First-principles data

compound, symmetry, theory, volume-normalized absorption cross section of a small nanosphere in water (400–700 nm) [μm²/μm³], volume-normalized absorption cross section of a small nanosphere in water (700–1350 nm) [μm²/μm³]
TmMgGa, P-62m, r2SCAN meta-GGA, 14, 3.2
Sr2Pd3CuSi2, P3m1, r2SCAN meta-GGA, 36, 2.5
CaCo₂C₂, No. 139, r2SCAN meta-GGA, 18, 7.5
Au₈Al, No. 139, r2SCAN meta-GGA, 30, 1.4
YSc3Ni2, Pmc21, r2SCAN meta-GGA, 17, 6.2
Au6Ga2Al, P-62m, r2SCAN meta-GGA, 11, 2.3
Ti2Ni3Al, Cmmm, r2SCAN meta-GGA, 9.7, 7.5
Ba₃Ag₂Al₇, No. 166, r2SCAN meta-GGA, 17, 5.1
La4CoZn, F-43m, r2SCAN meta-GGA, 15, 3.3
Y₂Pd₄InSn, No. 164, r2SCAN meta-GGA, 26, 5.6
YPtGe2, Immm, r2SCAN meta-GGA, 12, 6.0
CuAgZn, No. 129, r2SCAN meta-GGA, 35, 0.87
NiRuIr₂, No. 123, r2SCAN meta-GGA, 7.3, 1.8
Ta₄GaP, No. 124, r2SCAN meta-GGA, 11, 4.3
Ba₂Au₄Ga₃Sb, No. 115, r2SCAN meta-GGA, 21, 5.2
Ba₂PtAu₃Sb₄, No. 115, r2SCAN+rVV10, 19, 8.5